Calculated properties

H-covered 2×2 InP(001) surface, neutral O atom on P's site, one H per dimer, 1.39 nm² cell
functional: rev-vdW-DF2//r2SCAN+rVV10
remark: r2SCAN+rVV10 missed its lab check; includes a rearrangement of the surface; the dopant has lost some of that site's bonds
segregation energy from the ninth atomic layer to the top atomic layer (a covered site) (negative if favourable): -0.60 eV

t-phase Hf0.25Zr0.75O2 (P42/nmc) with 12.5% Ga (cation-site basis) and 3.12% compensating O vacancies (O-site basis), stress-free, Zr21Hf7Ga4O62 SQS supercell, one configuration
functional: DFT-r2SCAN
remark: not checked against measurements; the tetragonal cell is distorted, and is tetragonal only on average
ε∞ (mean): 4.84

a-SiO2 with 2.1 OSiMe3/nm² and 2.1 OH/nm², etch step (*O)3Si(OSi(CH3)3) + HF(g) + H2O(g) → (*O)2SiF(OSi(CH3)3) + *OH + H2O(g) (HF breaking the Si-O back bond, with H2O as the proton's relay), reaction site: Si, initial bonds to O: 1.59, 1.61, 1.65 and 1.65 Å, bond broken: 1.61 Å, cell area: 1.45 nm²
functional: HSE06-D3(BJ)//r2SCAN+rVV10 with a ωB97M-V cluster correction
remark: not checked against measurements; one patch of a glass that a learned potential made; one site of one small amorphous model
combined adsorption energy E_ads of both molecules in the pre-reaction complex (negative if favourable): -1.04 eV
E(separated products) − E(separated reactants): -0.10 eV
energy change on forming the adsorbed products from the separated reactants: -0.53 eV

amorphous mixed oxide of indium, gallium and zinc in the atomic proportions 3:1:1, In atom (bonded to 7 O at 2.13 to 2.62 Å), quenched sample no. 7, free of defects
functional: DFT-r2SCAN
remark: such values missed their lab check, which had only other elements; a learned potential made the glass
QCC C_Q for In-115: -173 MHz
quadrupole asymmetry parameter η: 0.63

aqueous F⁻ cleavage of the B-N bond of the B(NH2)2-NHB(NH2)2 cluster, a model of boron nitride, 3 additional explicit water molecules, 1 M etchant, associative mechanism
functional: r2SCAN-D4/SMD//B3LYP-D4
remark: this method missed its lab check
Gibbs free energy of association of the separated reactants into the reactant complex at 25 °C: 26.9 kJ/mol
ΔG‡(TS1) vs. separated reactants (B–F formation, 25 °C): 93.2 kJ/mol
free energy of intermediate 1 (adduct) at 25 °C with respect to the separated reactants: 73.0 kJ/mol
free energy of the hydrogen-transfer transition state TS2 with respect to the isolated reactants at 25 °C: 87.6 kJ/mol
G(INT2, adduct) − G(separated reactants) at 25 °C: 91.7 kJ/mol
TS3 free energy vs. free reactants (B-N bond rupture, 25 °C): 110.0 kJ/mol

cleavage of chlorine from surface-bound Al(CH3)Cl2, with Al(CH3)Cl and Cl both staying adsorbed, on NiAl(100) terminated by aluminum
functional: harmonic transition-state theory on RPBE//rev-vdW-DF2
log10(kf/s⁻¹) at 200 °C: 10.7
log10(kf/s⁻¹) at 300 °C: 11.1
log10(kf/s⁻¹) at 400 °C: 11.4
log10 of the backward rate constant in site⁻¹ s⁻¹ at 300 °C and unit coverages: 10.6
log10 of the reaction probability per incident gas molecule at 300 °C: 0.0

amorphous mixed oxide of indium, gallium and zinc in the atomic proportions 4:1:1, In atom (with a share of the trapped electrons; neighbours O at 2.12, 2.15 and 2.21 Å; nearest metal In at 2.99 Å; 1.71 Å from the defect) at an O vacancy with one H 4.0 Å away (charge -1; as H on metal; the missing O was bonded to 4 In; the metals nearest to the vacant site are In at 1.7 Å, In at 1.9 Å, In at 2.0 Å, Zn at 3.7 Å and Ga at 3.8 Å)
functional: DFT-r2SCAN
remark: not checked against measurements; a learned potential made the glass; metals trap two of the electrons, and in HSE06 such forms are almost never as stable as charge +1; without the cell's charged background, about 0.2 eV higher per unit of positive charge; with the core hole its sign may differ
In 1s binding energy shift in the initial-state approximation, relative to the In mean in the pristine film: 0.44 eV
In 1s binding energy shift without final-state effects, relative to the same atom in the absence of the defect: 0.05 eV

gaseous Pt(CO)2(thf), name: dicarbonyl(tetrahydrofuran)platinum
functional: binary-encounter-Bethe (BEB) theory on G0W0 levels//ωB97X-D3(BJ)
remark: not checked against measurements
maximum total ionisation cross section by electron impact: 26.2 Å²
electron kinetic energy at the ionisation cross-section peak (E_peak): 80 eV